DFT results

Sc3SbI6 in P-6 / rev-vdW-DF2 / ΔEf: -1.2 eV/atom
BaSb2O4 in C2/c / r2SCAN+rVV10 / ΔEf: -2.0 eV/atom
LaTi2Be9 in R-3m / DFT (PBE) / ΔEf: 0.0 eV/atom
AgBi2O2I3 in P4/nmm / r2SCAN+rVV10 / ΔEf: -0.9 eV/atom
(NO2)VF6 in Cmmm / r2SCAN+rVV10 / ΔEf: -2.0 eV/atom
Th2RuSi3 in Fmmm / DFT (PBE) / ΔEf: -0.8 eV/atom
WTe2 in P21/m / r2SCAN+D4 / ΔEf: -0.1 eV/atom [measured: WTe2 (Pmn21): formation enthalpy -38 kJ/mol (single crystal, 298.15 K, fluorine combustion calorimetry)]
Be2GaAlO5 in C2 / DFT (r2SCAN) / ΔEf: -2.7 eV/atom
MnSeI in Pmmn / DFT (r2SCAN) / ΔEf: -0.7 eV/atom
RbNa2AuO2 in Pnnm / r2SCANh / ΔEf: -1.2 eV/atom
CsPaF6 in Cmme / DFT (r2SCAN) / ΔEf: -3.9 eV/atom
LiBaMnAs2 in I-4m2 / DFT (r2SCAN) / ΔEf: -1.0 eV/atom
C6P2O5 in C2 / r2SCAN+rVV10 / ΔEf: -1.1 eV/atom
CaFeO3 in R3 / r2SCAN+U / ΔEf: -2.1 eV/atom
BaPd3Zn5 in Cmcm / r2SCAN+rVV10 / ΔEf: -0.4 eV/atom
Gd2Ti5Te12 in P-3 / r2SCAN+rVV10 / ΔEf: -1.0 eV/atom